Computed values

crystalline Si(001) with a nitrided SiO2 overlayer, added Se atom (bonded to 2 Si at 2.22 Å with an angle of 105°; 2.1 Å into the amorphous SiO2 from the interface) at an N dangling bond (backed by two Si) with Se in place of the N (charge 0; 2.1 Å into the amorphous SiO2 from the interface) in a stack; hybrid DFT (HSE06) (remark: one small model of the interface); intrinsic-atomic-orbital (IAO) charge of Se (ground state): -0.36 e
a-Al2O3-coated WSe2 monolayer, Se atom (bonded to 3 W at 2.52 Å; 1.6 Å into the monolayer WSe2 from the interface) in a stack; HSE06 on HSE06+D3(BJ) geometries (remark: one small model of the interface); intrinsic-atomic-orbital (IAO) charge of Se (ground state): -0.14 e
a-HfO2-coated WSe2 monolayer, Se atom (bonded to 3 W at 2.49 to 2.54 Å; 3.1 Å from the defect's centre; 1.7 Å into the monolayer WSe2 from the interface) at a Se vacancy (charge 0; 1.6 Å into the monolayer WSe2 from the interface) in a stack; HSE06 on HSE06+D3(BJ) geometries (remark: one small model of the interface); intrinsic-atomic-orbital (IAO) charge of Se (ground state): -0.12 e